DFT results

Hg2SSe (P3m1) by PBEsol → ΔH_f -0.2 eV atom⁻¹
Cu3Al intermetallic (Imm2), lattice fixed to that of Ag3Al by PBEsol → wavenumber of the lowest-lying optical phonon at the Brillouin zone centre (negative if imaginary) 64.22 cm^-1
RhAl3 (Cmcm) by PET-OMat-S (machine-learned potential) → bulk modulus B 111 GPa
cadmium lanthanum oxide (CdLa3O) (Pm-3m), +2% uniaxial strain parallel to [110] by HSE06 (remark: doubtful) → average DOS within approximately ±0.2 eV of the Fermi level 0.543 states/eV per atom
Zn4HgCdSe2Te4 (P2) by Stillinger-Weber (force field) (remark: doubtful: it relaxed to a cell whose proportions differ from the given one's by over 8%) → ω_max(Γ) of the simulation cell 269.5 cm^-1, formation energy referenced to the P2 phases of CdZn2SeTe2 and HgZn2SeTe2 0.085 meV per atom
Ag5Cu3 intermetallic (P4/mmm) by HSE06 → cell volume per atom 16 A^3/atom
beryllium telluride (BeTe) (P4_2/mnm), +2% uniaxial strain parallel to [110] by HISS+SOC → calculated E_g^dir 2.916 eV; vs expt.: unstrained BeTe (F-43m): smallest direct gap 4.1 eV (298 K)
Ba3P2Se8 (R-3m) by r2SCAN+D3(BJ)-ATM → hole effective mass m_h* harmonically averaged over directions 0.547 m0
NbIrAl2 intermetallic (P4/mmm) by r2SCAN-L → average DOS within approximately ±0.2 eV of the Fermi level 0.283 states/eV per atom, mean carrier speed at the Fermi energy 6.328 10⁵ m/s
K2MgZnSTe2 (Cm) by LDA (remark: doubtful) → hole effective mass m_h* harmonically averaged over directions 0.461 m0
scandium oxide (ScO2) (P-1) by optB88-vdW → cell volume per atom 11 A^3/atom
BiSbTe3 (P2/m) by rVV10 → bulk modulus B 34 GPa